Simulation summary

harmonic transition-state theory on r2SCAN+rVV10//rev-vdW-DF2 predicts that the reaction MoH2(EtCp)2* → MoH(EtCp)2* + H* on Mo(110) precovered with 1.7 (EtCp) per nm² (1.75 nm² surface supercell) (remark: the same calculation in rev-vdW-DF2 missed its lab check on clean surfaces' barriers; may be too fast, as any rise to the separated fragments isn't counted) has a log₁₀ of the reaction probability per gas-surface collision at 300 °C, without blocking by the layer of 0.0.